DFT results

We ran r²SCAN on a neutral Ni vacancy in FeNiN in P4/mmm (24-atom cell, from the pure elements) (remark: doubtful: it includes the strain energy of another functional's geometry) and found that its formation enthalpy is 0.8 eV.
When a neutral Cs interstitial in CsInMoWO8 in P3m1 (36-atom cell, from the pure elements) is calculated with r²SCAN+rVV10 (remark: doubtful: it includes the strain energy of another functional's geometry), the formation enthalpy is -0.9 eV.
We ran GGA-PBE on a neutral native Cd interstitial (Cd$_{i}$) in ordered Cd$_{0.5}$Hg$_{0.5}$S$_{0.5}$Se$_{0.5}$ in R3m, no. 160 (pure-element reservoirs, 28-atom supercell) and found that its formation enthalpy is 1.0 eV.
We ran PET-OMAD-S (machine-learned potential) on a neutral W vacancy (VW) in Ti1 W1 in P2$_{1}$/m, no. 11 (32-site supercell, μ_Ti at the Ti-rich limit) and found that its formation enthalpy is 3.0 eV.
We ran r²SCAN on a neutral native C interstitial (C$_{i}$) in C1 Hf5 N5 Ta1 in P3m1, no. 156 (pure-element reservoirs, 36-atom supercell) (remark: doubtful) and found that its formation enthalpy is 3.4 eV.
We ran PBE+D3(BJ) on a neutral Ge vacancy (VGe) (site 2 of 2) in Ge3 N4 in P31c, no. 159 (28-site supercell, μ_N at the N-rich limit) (remark: doubtful: it includes the strain energy of another functional's geometry) and found that its formation enthalpy is 8.6 eV.
We ran PET-MAD-S 1.6 (machine-learned potential) on a neutral N vacancy (next to 1 In and 5 Sc) in YSc6InN8 in Cmmm (32-atom cell, from the pure elements) and found that its formation enthalpy is 3.6 eV.
When a neutral Pd vacancy (VPd) (12-fold site) in Ni3 Pd2 Pt3 Si4 in Pm, no. 6 (pure-element reservoirs, 24-atom supercell) is calculated with GGA-PBE, the formation enthalpy is 1.4 eV.
We ran SCAN on neutral Se on the S site (SeS) (site 3 of 4) in Hf3 S4 Se2 in P3m1, no. 156 (pure-element reservoirs, 36-atom supercell) (remark: doubtful: it includes the strain energy of another functional's geometry) and found that its formation enthalpy is 0.6 eV.
When a neutral H interstitial defect (H$_{i}$) in ordered In$_{0.5}$Ga$_{0.5}$AlO$_{3}$ in R3, no. 146 (pure-element reservoirs, 40-atom supercell) is calculated with GGA-PBE, the formation enthalpy is 2.3 eV.
When a neutral Co vacancy (next to 2 Co, 2 Pt and 6 Si) in Co2PtPdSi4 in Pm (32-atom cell, from the pure elements) is calculated with r²SCAN (remark: doubtful: it includes the strain energy of another functional's geometry), the formation enthalpy is 2.0 eV.
We ran SevenNet-l3i5 (machine-learned potential) on a neutral Te vacancy (VTe) in C1 Mg3 Te1 in Pm$\bar{3}$m, no. 221 (pure-element reservoirs, 40-atom supercell) and found that its formation enthalpy is 2.6 eV.
We ran MACE-MPA-0 (machine-learned potential) on a neutral O vacancy (VO) in Ca4 O1 P1 Sb1 in I4mm, no. 107 (pure-element reservoirs, 35-atom supercell) and found that its formation enthalpy is 6.8 eV.
When a neutral Cu vacancy (VCu) in Cu3 Te3 Y1 in R$\bar{3}$, no. 148 (pure-element reservoirs, 28-atom supercell) is calculated with GGA-PBE (remark: doubtful: it includes the strain energy of another functional's geometry), the formation enthalpy is -0.3 eV.
We ran LDA on a neutral Ga-on-P antisite (site 1 of 2) in Ga6P2AsSb3 in Pm (24-atom cell, from the pure elements) (remark: doubtful: it includes the strain energy of another functional's geometry) and found that its formation enthalpy is 1.3 eV.
When a neutral C vacancy (site 3 of 3) in 6H-SiC in P63mc (48-atom cell, C-rich) is calculated with PET-OMat-S (machine-learned potential), the formation enthalpy is 3.4 eV.
When a neutral As vacancy (VAs) (4-fold site) in As2 P2 Zn4 Zr1 in P4/mmm, no. 123 (pure-element reservoirs, 36-atom supercell) is calculated with GGA-PBE (remark: doubtful: it includes the strain energy of another functional's geometry), the formation enthalpy is 2.6 eV.
When a neutral Te vacancy (VTe) in rock-salt PbTe (32-site supercell, μ_Te at the Te-rich limit) is calculated with MACE-MPA-0 (machine-learned potential), the formation enthalpy is 1.7 eV.
When neutral Sb on the As site (SbAs) (site 2 of 3) in ordered In$_{0.5}$Ga$_{0.5}$As$_{0.75}$Sb$_{0.25}$ in P1, no. 1 (pure-element reservoirs, 32-atom supercell) is calculated with PET-OMat-S (machine-learned potential), the formation enthalpy is 0.4 eV.
When a neutral Os vacancy (Vac$_{Os}$) in Os1 Ta2 V1 in Fm$\bar{3}$m, no. 225 (pure-element reservoirs, 32-atom supercell) is calculated with PET-OMat-S (machine-learned potential), the formation enthalpy is 4.3 eV.
When a neutral Ga vacancy (VGa) (site 2 of 2) in Ag1 Cu1 Ga2 Se4 in I$\bar{4}$, no. 82 (pure-element reservoirs, 32-atom supercell) is calculated with GGA-PBE (remark: doubtful: it includes the strain energy of another functional's geometry), the formation enthalpy is 2.4 eV.
When a neutral In vacancy (VIn) (site 1 of 2) in Ga1 In2 Sb3 in P3m1, no. 156 (pure-element reservoirs, 24-atom supercell) is calculated with MACE-MPA-0 (machine-learned potential), the formation enthalpy is 1.2 eV.
When a neutral O vacancy (site 2 of 2) in HfZrGe2O8 in C2 (24-atom cell, from the pure elements) is calculated with r²SCAN, the formation enthalpy is 4.4 eV.
When a neutral As-on-Sn antisite in ZnSnAsSb in R3m (28-atom cell, from the pure elements) is calculated with PBE+D3(BJ) (remark: doubtful: it includes the strain energy of another functional's geometry), the formation enthalpy is 0.6 eV.